bare Ru(0001), (1,3-cyclohexadiene)(p-cymene)ruthenium adsorbed on a full inhibitor layer of acetylacetone (enol) (bound by Hacac → C5H7O2* + ½ H2; 2.5 per nm²), less one molecule per cell,, 1.57 nm² cell | optB88-vdW//r2SCAN+rVV10 (remark: not checked against measurements) | molecular adsorption energy (negative if bound) -1.19 eV
gaseous PO2Cl⁺, doublet, cation of: chlorodioxophosphorus | ωB97X-D3(BJ) | highest Hirshfeld spin population on one O atom 0.82 | Hirshfeld spin population on the Cl atom 0.08
MoI4 adsorbed on Si-terminated Mo5Si3(110) | r2SCAN+rVV10//rev-vdW-DF2 (remark: the same calculation in rev-vdW-DF2 missed its lab check; some starts fell apart, so it may be short-lived) | adsorption energy (negative if bound) -3.50 eV | formation energy (against Mo(s), HI(g) and H2(g)) -4.86 eV
bare W(110) substrate, ordered monolayer of the thiol C11H24S (R-SH → RS* + ½ H2, R = undecyl), packing density 4.72 molecules/nm², 1 per supercell | rev-vdW-DF2 (remark: this kind of calculation missed its lab check) | monolayer thickness (from the uncoated surface's top atom to the molecules', not counting H) 13.8 Å
transition state of the gas-phase ligand exchange Rh(acac)3 + AlH3 → RhH(acac)2 + AlH2(acac), singlet path; acac: acetylacetonate | ωB97X-D3(BJ) | Rh-O distance (breaking bond) 1.96 Å | Rh-O Mayer bond order (breaking bond) 0.88 | Al-H distance (breaking bond) 1.62 Å | Al-H Mayer bond order (breaking bond) 0.74 | Rh-H distance (forming bond) 2.21 Å | Rh-H Mayer bond order (forming bond) 0.26
low-cristobalite SiO2 (101) facet terminated by single silanols at 4.9/nm², C atom (in C9H24N3Zr; bonded to 3 H and N; 3.9 Å above the adsorbate-free surface's top heavy atom; one of 2 alike) of the adsorbed product of the step O-H* + Zr(NEtMe)4 → O-Zr(NEtMe)3* + HNEtMe, at a coverage of 0.61/nm² | r2SCAN ΔSCF on r2SCAN+rVV10 geometries (remark: not checked against measurements; the product may have lower forms) | core-level C 1s binding-energy shift (relative to C bonded to 3 H and N in gaseous Zr(NEtMe)4) -0.06 eV | initial-state part of the C 1s shift (relative to C bonded to 3 H and N in gaseous Zr(NEtMe)4) 0.37 eV | final-state (screening) part of the C 1s shift (relative to C bonded to 3 H and N in gaseous Zr(NEtMe)4) -0.43 eV
reaction MoO2(acac)2(g) + 1/2 CH3OH(g) → Mo(s) + 4 CH3CHO(g) + 5/2 CO(g), acac: acetylacetonate | RPBE//rev-vdW-DF2 (remark: this method missed its lab check, putting depositions too far uphill) | electronic reaction energy 4.71 eV | reaction free energy with each gas at 1 bar (200 °C) 0.23 eV | reaction free energy with each gas at 1 bar (300 °C) -0.61 eV | reaction free energy with each gas at 1 bar (400 °C) -1.44 eV
clean Si(001) 2×1, reaction SiH2Cl2(g) → SiHCl2* + H* (dissociative adsorption) at facing atoms of two dimer rows (bare Si and bare Si), 2.36 nm² surface cell | r2SCAN+rVV10 | Si-Si distance at the transition state (a bond that the reaction forms) 3.01 Å | H-Si distance at the transition state (a bond that the reaction forms) 1.74 Å | Si-H distance at the transition state (a bond that the reaction breaks) 1.63 Å | lower bound on the transition state's imaginary frequency 137 cm-1
vacuum-separated HfO2 (100) slab containing 6 cation layers and constructed from the monoclinic structure (space group P21/c), adsorbate density 2 H2O/27 Å² on each face | r2SCAN+rVV10 (remark: not checked against measurements) | effective coordination number in cation layer 1 (counted from the surface, mean of both faces) 6.8 | effective coordination number in cation layer 2 (counted from the surface, mean of both faces) 6.75 | effective coordination number in cation layer 3 (counted from the surface, mean of both faces) 6.8
gas-phase protolysis Cu(dmap)2 + HCl → Cu(dmap)Cl + Hdmap, Hdmap: 1-dimethylamino-2-propanol, dmap: 1-dimethylamino-2-propoxide | collision theory for hard spheres 5 Å across (remark: not checked against measurements; no saddle was found, and the real rate may be far lower) | log10 of an upper bound on the rate constant in cm³ molecule⁻¹ s⁻¹ (100 °C, high-pressure limit) -9.4 | log10 of an upper bound on the rate constant in cm³ molecule⁻¹ s⁻¹ (200 °C, high-pressure limit) -9.4 | log10 of an upper bound on the rate constant in cm³ molecule⁻¹ s⁻¹ (300 °C, high-pressure limit) -9.3 | log10 of an upper bound on the rate constant in cm³ molecule⁻¹ s⁻¹ (400 °C, high-pressure limit) -9.3
gas-phase reaction between MoOF4 and atomic H yielding MoOF3 and HF by abstraction | PW6B95-D3(BJ) on a saddle from the learned potential OrbMol-v2 (remark: not checked against measurements; DFT didn't confirm this saddle) | transition-state electronic energy relative to the separated reactants (doublet path) 65.1 kJ/mol
tetragonal (P42/nmc) HfO2 with Gd on 6.25% of the cation sites and compensating vacancies on 1.56% of the O sites, clamped to the polar phase's (001) plane at -3% biaxial strain, in its own lowest orientation, one quasi-random Hf30Gd2O63 cell | DFT-PBEsol (remark: not checked against measurements) | shortest edge of the pseudocubic cell 4.885 Å | middle edge of the pseudocubic cell 5.090 Å | longest edge of the pseudocubic cell 5.203 Å
dissociative electron attachment to gas-phase SnHBr2 yielding SnBr2⁻ + H | ωB97M-V//ωB97X-D3(BJ) (remark: not checked against measurements) | thermochemical threshold energy at 0 K -0.62 eV
β-Si3N4(0001) (6.0 NH2/nm², 6.0 NH/nm²), surface N atom (bonded to 2 H and Si, and to Si of the adsorbate; donating an H bond to N; level with the adsorbate-free surface's top heavy atom) beside intact adsorbed SiF2, at a coverage of 0.67/nm² | PBEsol ΔSCF on r2SCAN+rVV10 geometries (remark: its lab check passed, but had no case like this; at best metastable, as a reacted form is lower) | core-level N 1s binding energy (from the vacuum level of the adsorbate-free surface, calibrated to one measured line) 402.96 eV | core-level N 1s binding-energy shift (relative to the substrate's own line) 2.41 eV
one Ti atom on free-standing pristine monolayer h-BN, at 2% biaxial tension | HSE06+rVV10 on r2SCAN+rVV10 geometries (remark: the same calculation in r2SCAN+rVV10 missed its lab check) | binding energy (at its deepest site, against the free atom, positive if bound) 0.79 eV | energy relative to the free atom (at the transition state for passing through) 4.32 eV
gaseous Te(tBu), name: (tert-butyl)tellurium | ωB97M-V//ωB97X-D3(BJ) | Te 5p share of the orbital emptied by vertical ionization 97 % | root-mean-square radius of the orbital emptied by vertical ionization 1.7 Å
gaseous PMe2(nPr) | PBE0-D3(BJ) | shortest P-C distance (centre to ligand) 1.839 Å | longest P-C distance (centre to ligand) 1.847 Å | intrinsic atomic orbital charge on the central P 0.56 e | Bader charge on the central P 1.53 e
gas-phase dissociative electron attachment e⁻ + CH3CF2 → CH2=CF2 + H⁻, parent molecule: 1,1-difluoroethyl radical | PBE0-D3(BJ)//ωB97X-D3(BJ) (remark: not checked against measurements) | thermochemical threshold energy at 0 K 1.18 eV
amorphous In-Ga-Zn oxide (In:Ga:Zn = 5:1:3), O atom (bonded to 1 In, 1 Ga and 2 Zn; 3.09 Å from the defect) at an O vacancy (charge 0; the missing O was bonded to 1 Ga and 2 Zn; nearest metals Ga at 1.6 Å, Zn at 1.7 Å, Zn at 1.7 Å, Zn at 3.0 Å and Zn at 3.2 Å) | LAK on r2SCAN geometries (remark: such values missed their lab check; a learned potential made the glass) | quadrupole coupling C_Q of ¹⁷O 2.52 MHz
fourth transition state in the aqueous cleavage of the Ta-O bond of TaO(OH)2-OTaO(OH)2 (a cluster model of Ta2O5) by two HF, 3 further explicit waters, etchant at 1 mol/L, its parts already together, a path on which the metal first binds the new group; at this point: 2 H transfers | ωB97M-V/SMD//B3LYP-D4 | Ta-O Wiberg bond order (bond to the leaving group) 0.67 | intrinsic atomic orbital charge on the central Ta 2.00 e | intrinsic atomic orbital charge on the leaving O -0.86 e
CH3C(CH3)N* dissociation to CH3C(CH2)N* + H* on the CoSi(100) surface exposing both Co and Si | optB88-vdW//rev-vdW-DF2 (remark: the same calculation in rev-vdW-DF2 missed its lab check) | activation barrier from the adsorbed reactant 1.00 eV
bare TiN(100), reaction [C4H9S]* + ZrCl4 → Cl* + [C4H9S]ZrCl3* at a full inhibitor layer of butanethiol (bound by BuSH → C4H9S* + ½ H2; 5.6 per nm²), less one molecule per cell,, 1.78 nm² cell | optB88-vdW//r2SCAN+rVV10 (remark: not checked against measurements; from a constrained structure, not a true saddle; its electronic state is in doubt; the reference layer relaxed to a lower form) | activation barrier (from the adsorbed state) 1.13 eV
gaseous P(tBu)⁺, doublet, rearranged, cation of: (tert-butyl)phosphorus | ωB97X-D3(BJ) | Hirshfeld charge on the P atom 0.38 e | Hirshfeld spin population on the P atom 0.50
tetragonal-phase (P4mm) BaTiO3(001) with SrO-terminated SrRuO3(001) top and bottom contacts shorted together, 17 cation planes thick, ending in TiO2, cubic perovskite SrRuO3 strained to fit the film, abrupt single-domain model, with Al in place of all the outermost cations at its top interface, polarized toward the top interface, reached by spontaneous reversal from the opposite polarity, at the interface that the polarization points away from | r2SCAN+rVV10 (remark: not checked against measurements) | areal density of contacts from the film's Ti to the electrode's Sr 25.4 per nm² | shortest length of contacts from the film's Ti to the electrode's Sr 3.40 Å | mean length of contacts from the film's Ti to the electrode's Sr 3.40 Å | areal density of contacts from the film's Ba to the electrode's Sr 6.4 per nm² | shortest length of contacts from the film's Ba to the electrode's Sr 3.91 Å | mean length of contacts from the film's Ba to the electrode's Sr 3.91 Å
Gd-doped m-ZrO2 (P21/c), 6.25 cat% Gd, with 1.56% compensating O vacancies, in-plane lattice fixed to the polar phase's (001) plane at +1% biaxial strain, most stable orientation of this phase, one Zr30Gd2O63 special quasirandom structure | r2SCAN+rVV10 | density 5.897 g/cm³ | effective polar phonon frequency 336 cm-1
SiH4 adsorbed on fluorinated hexagonal La2O3(0001), with 15.0 F per nm², 0.83 intact molecules per nm² | RPBE-D3//r2SCAN+rVV10 (remark: not checked against measurements; one of several forms of this termination; the surface is metastable, as it has a lower form) | adsorption energy (negative if bound) -0.23 eV
180° DW parallel to (10-10) in R3c LiNbO3, the X wall | HSE06 on r2SCAN+rVV10 geometries (remark: not checked against measurements; the cell's two walls differ) | wall energy 200.8 mJ/m² | barrier for the whole wall to move one step 19.0 mJ/m²
reaction Ir(hfac)(CO)* → Ir(hfac)* + CO* on Ir(211), hfac: hexafluoroacetylacetonate | rev-vdW-DF2 (remark: this method missed its lab check) | activation barrier from the adsorbed reactant 0.23 eV
CH3C(CH2)NC_ad on the mixed Ni–Si termination of NiSi(111) already covered by Si adatoms at an areal density of 13.0 nm⁻², surface cell area 1.16 nm² | RPBE//rev-vdW-DF2 (remark: the same calculation in rev-vdW-DF2 missed its lab check on clean surfaces; the surface itself rearranges) | formation energy (against CH4(g), NH3(g) and H2(g)) 6.03 eV | change in adsorption energy from the clean surface (positive if weaker) 0.30 eV
bare Cu(111), reaction HfCp2Me2 → C12H15Hf* + H* (by C-H scission; HfCp2Me2 = bis(cyclopentadienyl)dimethylhafnium), 0.88 nm² cell | r2SCAN+rVV10 | C-H distance at the transition state (a bond that the reaction breaks) 1.70 Å | lower bound on the transition state's imaginary frequency 990 cm-1
initially bare bixbyite Y2O3(111) surface at an adsorbed HCl coverage of 0.5 nm⁻², 1.94 nm² surface cell | rev-vdW-DF2//r2SCAN+rVV10 | shift of the vacuum level from the unmodified surface (against the potential deep in the slab) 0.04 eV
orthorhombic SrAu2In2 (#62), geometry optimized at the r²SCAN level, axis convention b < a < c | LAK | ballistic conductance per area (across the (001) plane) 0.286 ×10¹⁵ S/m² | ballistic conductance per area (across the (100) plane) 0.323 ×10¹⁵ S/m² | ballistic conductance per area (across the (010) plane) 0.444 ×10¹⁵ S/m² | ballistic conductance per area (across the (110) plane) 0.422 ×10¹⁵ S/m² | ballistic conductance per area (across the (101) plane) 0.319 ×10¹⁵ S/m² | ballistic conductance per area (across the (011) plane) 0.431 ×10¹⁵ S/m²